First-principles data

Task: estimate the DFT (LDA) result for NbVP2 (Imm2) (remark: doubtful).
Answer: density of states within about 0.2 eV of the Fermi energy 0.243 states/eV per atom